First-principles data

rhombohedral AlCrGa2O6 (space group R3, No. 146), Pt atom occupying a Cr lattice site (Pt_{Cr}), sublattice concentration 1/4 by DFT (PBEsol) => substitution energy 5.6 eV
trigonal Hg5Te6Zn (space group P3m1, No. 156), Cd atom occupying a Hg lattice site (Cd_{Hg}) (site 3 of 5), sublattice concentration 1/15 by PET-OMAD-S (machine-learned potential) => substitution energy -0.5 eV
hexagonal AuCu3 (space group P6_3/mmc, No. 194), Li atom occupying a Cu lattice site (Li_{Cu}), sublattice concentration 1/18 by hybrid DFT (HSE06) => substitution energy -0.6 eV
monoclinic NbO5V (space group C2/m, No. 12), Ti atom occupying a Nb lattice site (Ti_{Nb}), sublattice concentration 1/6 by HSE06+D3(BJ) (remark: doubtful: it includes the strain energy of another functional's geometry) => substitution energy 1.6 eV
CuSnBi (space group F-43m), In substituting for Sn, 1 in 8 by mBEEF (remark: doubtful: it includes the strain energy of another functional's geometry) => substitution energy -0.3 eV
monoclinic RhY6Zn (space group C2/m, No. 12), Ag atom occupying a Zn lattice site (Ag_{Zn}), sublattice concentration 1/4 by hybrid DFT (HSE06) => substitution energy 0.3 eV
trigonal GaGeO3 (space group P-31m, No. 162), Si atom occupying a Ga lattice site (Si_{Ga}), sublattice concentration 1/6 by hybrid DFT (HSE06) (remark: doubtful: it includes the strain energy of another functional's geometry) => substitution energy 0.3 eV
NbW2S3Te3 (space group Cm), Se substituting for S (site 2 of 3), 1 in 9 by r²SCAN+rVV10 => substitution energy 0.5 eV
tetragonal AlInMg6 (space group P4/mmm, No. 123), Mn atom occupying a Mg lattice site (Mn_{Mg}) (next to 4 In and 8 Mg), sublattice concentration 1/24 by DFT (r2SCAN) => substitution energy 0.3 eV
AgSn2As3 (space group Cc), In substituting for Sn (site 2 of 2), 1 in 12 by DFT (r2SCAN) => substitution energy -0.3 eV
tetragonal AuCoNSr2 (space group P4/mmm, No. 123), Ga atom occupying an Au lattice site (Ga_{Au}), sublattice concentration 1/6 by DFT (r2SCAN) => substitution energy 1.2 eV
A15 SnTa3, Ge atom occupying a Sn lattice site (Ge_{Sn}), sublattice concentration 1/8 by DFT (r2SCAN) => substitution energy -0.4 eV
tetragonal Al5Ni (space group I4/mcm, No. 140), Si atom occupying an Al lattice site (Si_{Al}) (10-fold site), sublattice concentration 1/40 by PET-MAD-S 1.6 (machine-learned potential) => substitution energy 0.4 eV
SrTi4O8 (space group R-3m), Zr substituting for Ti (site 1 of 2), 1 in 8 by r²SCAN+rVV10 => substitution energy -0.2 eV
rhombohedral C5Si2Ti2W (space group R3m, No. 160), B atom occupying a C lattice site (B_{C}) (site 3 of 5), sublattice concentration 1/20 by DFT (r2SCAN) => substitution energy 1.9 eV
orthorhombic CdO6PtRh2 (space group Cmmm, No. 65), N atom occupying an O lattice site (N_{O}) (2-fold site), sublattice concentration 1/24 by SevenNet-l3i5 (machine-learned potential) => substitution energy 3.1 eV